DFT results

With DFT-r2SCAN, we obtain for InSb (F-43m) with Be replacing 3.12% of the In atoms (4.5×10²⁰ cm⁻³) (neutral impurity under periodic boundary conditions, site-symmetry group -43m, cell constrained to the undoped r2SCAN+rVV10 lattice) (remark: not checked against measurements) an average distance from Be to its nearest neighbors of 2.515 Å, an off-site displacement of the beryllium atom of 0.00 Å and an average first-nearest-neighbor (1NN) distance at the host site prior to substitution of 2.824 Å.